According to DFT-r2SCAN, ordered W0.75Mo0.25C (space group Pmm2) has a DOS within ~0.2 eV of EF of 0.156 states/eV per atom.
At the mBEEF level, InP (space group P63/mmc) (at 2 GPa) shows a DOS within ~0.2 eV of EF of 0.291 states/eV per atom and a mean carrier speed at the Fermi energy of 5.918 10⁵ m/s.
At the OFR2 level, ordered Sn0.5Ge1.5C (space group P3m1) (-0.8% isotropic strain within the (0001) plane) shows a DOS within ~0.2 eV of EF of 0.131 states/eV per atom, a total energy per atom referenced to zero strain of 1.944 meV per atom and a mean in-plane stress σ∥ (positive = tensile) of -1.880 GPa.
According to AM05, ordered WTa0.5Nb0.5C2 (space group Pmmm) has a DOS within ~0.2 eV of EF of 0.414 states/eV per atom.
At the optB88-vdW level, Ti4AuIn3 (space group P4/mmm) shows a DOS within ~0.2 eV of EF of 0.911 states/eV per atom.
According to optB88-vdW, Ti3In3Al2 (space group P-62m) has a DOS within ~0.2 eV of EF of 0.857 states/eV per atom.
According to DFT-PBEsol, CaMg3 (space group Fm-3m) has a DOS within ~0.2 eV of EF of 0.583 states/eV per atom, a mean carrier speed at the Fermi energy of 6.239 10⁵ m/s, a Hill-averaged shear modulus GH of 17.31 GPa, a polycrystalline Young's modulus (Hill) of 43.93 GPa, an elastic stiffness constant C11 of 41.25 GPa and an elastic stiffness constant C12 of 26.90 GPa.
According to PBEsol+SOC, CdSn (space group Pm-3m) (cell parameters taken from InSn) has a DOS within ~0.2 eV of EF of 0.517 states/eV per atom and a mean carrier speed at the Fermi energy of 11.18 10⁵ m/s.
At the HSEsol level, AgZr4InC2 (space group P-6m2) shows a DOS within ~0.2 eV of EF of 0.496 states/eV per atom.
At the LDA (VWN) level, Nb3Te2 (space group I4/mmm) (-1% isotropic strain within the (001) plane) shows a DOS within ~0.2 eV of EF of 0.483 states/eV per atom.
According to r2SCAN+D3(BJ)+SOC, TaNb2Mo3 (space group Cmmm) has a DOS within ~0.2 eV of EF of 0.644 states/eV per atom.
According to WC, Ru6GeSi2 (space group P-62m) has a DOS within ~0.2 eV of EF of 0.975 states/eV per atom.
At the r2SCAN+D3(BJ) level, SrBaBr2 (space group R-3m) shows a DOS within ~0.2 eV of EF of 0.565 states/eV per atom and a mean carrier speed at the Fermi energy of 2.353 10⁵ m/s.
At the AM05 level, Nb4TaMo3 (space group P4/mmm) shows a DOS within ~0.2 eV of EF of 0.812 states/eV per atom.
According to TM, W6GeSi2 (space group P-62m) has a DOS within ~0.2 eV of EF of 0.583 states/eV per atom.
At the r2SCAN+D3(BJ) level, TiSe2 (space group P63mc) (+0.8% biaxial strain in the (0001) plane) shows a DOS within ~0.2 eV of EF of 0.260 states/eV per atom, a total energy per atom referenced to zero strain of 1.323 meV per atom and a mean in-plane stress σ∥ (positive = tensile) of 1.133 GPa.